With HISS, we obtain for Mg_Si in elemental silicon (μ_tot(q = -1) = 1 μB, μ_tot(q = -2) = 0 μB) an offset ΔQ of the potential energy curve minima for charge states -1 and -2 of 1.34 amu^½ Å and a maximum atomic displacement between charge states -1 and -2 of 0.15 Å.
With r²SCAN, we obtain for Os on Hf's site in monoclinic HfO2 [P21/c] (net spin 2 μB at charge 0 and 1 μB at charge -1) an offset ΔQ of the potential energy curve minima for charge states 0 and -1 of 1.53 amu^½ Å and a maximum atomic displacement between charge states 0 and -1 of 0.12 Å.
Calculations on the P_Si–V_O center in quartz (silicon(IV) oxide) [P3221] (N↑ − N↓ equivalent to 1 μB at q = 0 and 0 μB at q = -1, higher-lying local minimum at q = -1) with HISS yield an offset ΔQ of the potential energy curve minima for charge states 0 and -1 of 3.24 amu^½ Å and a maximum atomic displacement between charge states 0 and -1 of 0.38 Å.
Calculations on Sn on Ga's site next to a vacancy of Ga in wurtzite GaN [P63mc] (net spin 1 μB at charge -1 and 0 μB at charge -2) with HSE yield an offset ΔQ of the potential energy curve minima for charge states -1 and -2 of 1.65 amu^½ Å and a maximum atomic displacement between charge states -1 and -2 of 0.10 Å.